| formula | space group | system | functional | remark | result |
|---|---|---|---|---|---|
| AsGa₂InP₂ | Imm2, #44 | - | HSE06@PBE | - | calculated smallest direct gap 1.186 eV |
| InGaAlSb3 | P3m1 | neutral F interstitial, 24-atom cell, from the pure elements | PBE | - | formation energy -2.5 eV |
| Zr4PtZn | C2/m | (100) surface, 21.7 Å film | PBEsol | - | density of states within about 0.2 eV of the Fermi level 1.038 states/eV per atom |
| BiSbSeTe₂ | R3m, #160 | - | r2SCAN+D3(BJ) | doubtful: it includes the strain energy of another functional's geometry | formation energy -0.2 eV per atom |
| ordered Hf₀.₅Zr₀.₅O₂ | Cmmm, #65 | point defect Ga_Zr, 25% Ga | PBE | - | lattice constant a 6.875 Å; lattice constant b 6.889 Å; lattice constant c 3.223 Å; mean distance from the doped site to its 6 nearest neighbours 2.051 Å; change in volume per atom -1.744 % |
| Hf₂S₅Se₃Sn₂ | Cm, #8 | sheet, 1 layer | PBE | doubtful | electron affinity 6.3 eV |
| NaI | Fm-3m | Te substituting for I, 12.5% Te | PBEsol | - | net spin moment of the cell 1 μB; largest spin moment on one atom 0.391 μB |
| β-Br₃Ti | - | - | PBE | - | density of states within about 0.4 eV of the Fermi level 0.505 states/eV per atom; spin polarisation near the Fermi level 22.68 %; largest spin moment on one atom 0.107 μB |